{"formula": "amorphous InGaZnO4 (cooled at 270 K/ps)", "case": "O atom (bonded to 1 In and 2 Ga; to 2 Ga and 1 Zn without the defect; 2.66 Å from the defect) at interstitial H (charge +1; as a hydroxyl; nearest metals Ga at 2.4 Å, Zn at 2.4 Å, Zn at 2.6 Å, Zn at 2.9 Å and Zn at 3.2 Å)", "xc": "r2SCAN meta-GGA", "remark": "not checked against measurements; a learned potential made the glass; without the cell's charged background, about 0.2 eV higher per unit of positive charge; with the core hole its sign may differ", "initial-state O 1s core-level shift (CLS) from the mean O binding energy in the defect-free film [eV]": 0.08, "initial-state chemical shift of the O 1s XPS binding energy from the same atom's defect-free value [eV]": -0.35}